DFT results

Formula, Space group, Method, Remark, Energy relative to the composition-weighted average of MgPb2SnSe2S2 and ZnPb2SnSe2S2 in their P21/m forms [meV per atom]
monoclinic Sn2Pb4ZnMgSe4S4, Pm, r2SCAN meta-GGA, doubtful: it includes the strain energy of another functional's geometry, 14.74